Crystal  Space group  Case  Functional  Quadrupole coupling eQVzz/h of ⁶⁹Ga [MHz]  Net spin on the atom (in its Voronoi cell) [electrons]
β-Ga2O3  C2/m  Mg on Ga's site next to Si on Ga's site, charge +1, spin 1/2, on the Ga site with 4 O at a mean 1.84 Å and the Ga site with 6 O at a mean 2.00 Å, about C1 symmetry, nucleus: Ga with 4 O at 1.82 to 1.86 Å, 3.27 Å from the atom with the most spin  DD-PBE0 on HSE06 geometries  -23.4  -0.001
wurtzite GaN  P63mc  In on Ga's site next to a vacancy of Ga, charge -2, spin 1/2, about Cs symmetry, nucleus: Ga with 4 N at 1.85 to 1.99 Å, 3.84 Å from the atom with the most spin, mean of 2 alike  DD-PBE0 on HSE06 geometries  -30.9  -0.001
rutile SnO2  P42/mnm  Ga on Sn's site next to Sb on Sn's site, charge +1, spin 1/2, about Cs symmetry, nucleus: Ga with 6 O at 1.96 to 2.16 Å, part of the defect, 2.16 Å from the atom with the most spin  r2SCAN on HSE06 geometries  19.3  -0.008